First-principles data

Compound, Space group, Theory, E_form [eV/atom], experiment
Ag₆V₂F₉, C2/c, r²SCAN+U, -1.92, -
Sb₂S₃, C2, r2SCAN, -0.27, Sb2S3 (amorphous): formation enthalpy -147 kJ/mol (298 K)
H3B7O9, R3, PBE, -1.86, -
Dy₂SiTe, Pm, r2SCAN, -1.26, -
LiCrF₄, Cmmm, r2SCAN, -3.13, -
NaCuS, P63/mmc, HSE06, -0.80, -
Li2Nd2Si3, Cmcm, PBE, -0.62, -
Cs2TiI6, Fm-3m, rev-vdW-DF2, -1.17, -
Na₃NiO₃, Cmc2₁, r2SCAN, -1.38, -
KAg₃O₂, R3̄m, r2SCAN, -0.46, -
BaCoN, P6₃/mmc, r2SCAN, -0.54, -
RhIrSi, Pnma, r2SCAN, -0.64, -
CaSO₃, P2₁/m, PBE, -2.10, CaSO3 (phase not stated): formation enthalpy -1156 kJ/mol (298 K)
ErRh₃B₂, P6/mmm, PBE, -0.72, -
Cs₂LiAlCl₆, Fm3̄m, r²SCAN+rVV10, -2.17, -
ferroelectric CsH₂AsO₄, -, r²SCAN+rVV10, -1.51, -